Calculated properties

Q: What does r2SCAN+rVV10 give for a shorted capacitor of tetragonal (P4mm) BaTiO3 (001) between Pt(001) electrodes (17 cation planes thick, ending in BaO, fcc Pt strained to fit the film, abrupt single-domain model, with Ca in place of all the outermost cations at its top interface, polarized away from the top interface, reached by spontaneous reversal from the opposite polarity, at the interface that the polarization points away from) (remark: not checked against measurements)?
A: The areal density of O(film)–Pt(electrode) contacts is 6.4 per nm², the d$_{min}$(O_film–Pt_electrode) is 2.01 Å, the mean contact distance between the film's oxygen and the electrode's platinum atoms is 2.01 Å, the areal density of Ca(film)–Pt(electrode) contacts is 6.4 per nm², the d$_{min}$(Ca_film–Pt_electrode) is 2.81 Å and the mean contact distance between the film's calcium and the electrode's platinum atoms is 2.81 Å.